Calculated properties

Within DFT (PBEsol), the band of the Si-O stretch of OH bonded to Si (mixed with the motion of the slab's own bonds; the lower in wavenumber of 2 such; one mode per cell) at the reacting site before the step O-HfCl3* + H2O2 → O-HfCl2(OOH)* + HCl (earlier: HfCl4 binds at O-H and loses Cl as HCl) on α-cristobalite SiO2(101) with 4.9 single silanols per nm² (1.6 nm² cell) (remark: such values missed their lab check in r2SCAN+rVV10) is found to have a harmonic normal-mode frequency of 909 1/cm.
Within rev-vdW-DF2, the band of the Si-N stretch of NH2 bonded to Hf and Si (one mode per cell) at the reacting site after the step N-H* + Hf(NEtMe)4 → N-Hf(NEtMe)3* + HNEtMe on (2×1)-reconstructed Si(100) surface with each dimer capped by one NH₂ and one H and all NH₂ on the same side of the row (A_cell = 1.2 nm²) (remark: the product may have lower forms) is found to have a harmonic normal-mode frequency of 687 1/cm.
Within PBEsol at r²SCAN's lattice, C on the O site (CO) in hafnium dioxide (space group Pca2₁) (charge +1, at a 4-fold site of O, C1 symmetry, local vibrational mode: the only one, mainly a stretch of O-C) (remark: its lab check passed, but had no case like this) is found to have a mode frequency (harmonic) of 941 1/cm.
The band of the bend of NH bonded to two Si (mixed with the rock of CH3 bonded to N; antisymmetric Si-N stretch of NH bonded to two Si; one mode per cell) at the reacting site after the step N-H* + Hf(NMe2)4 → N-Hf(NMe2)3* + HNMe2 on amorphous Si3N4 with 4.3 NH2 and 4.3 NH per nm² (1.2 nm² cell) was studied in r²SCAN+rVV10 (remark: such values missed their lab check in r2SCAN+rVV10; one small patch, and a learned potential made the glass; the product may have lower forms), where its harmonic normal-mode frequency equals 1097 1/cm.